Simulation summary

compound  symmetry  case  functional  remark  formation energy [eV]
Y6ZnSe5  C2/m, monoclinic  neutral selenium vacancy (VSe) (site 3 of 3), relative to the pure elements, supercell of 36 atoms  LDA  doubtful: it includes the strain energy of another functional's geometry  4.7
RhAg8  I4/mmm, tetragonal  neutral silver vacancy (VAg) (next to 11 Ag and 1 Rh), Rh-rich case, periodic cell with 27 atoms  r2SCAN+D3(BJ)-ATM  doubtful: it includes the strain energy of another functional's geometry  1.3